compound; functional; Y-L bond length in the reactant (L = leaving ligand, bound through Cl) [Å]; overall Wiberg-Mayer bond order between the leaving ligand and the rest of the complex; relaxed force constant of the breaking bond [N/m]; Q_Bader(L), L = leaving ligand, reactant geometry [e]; ΔE_elec for dissociation into unrelaxed fragments [kJ mol⁻¹]
gas-phase reaction YCl2 → YCl + Cl; PBE0-D3(BJ); 2.416; 1.00; 193; -0.74; 497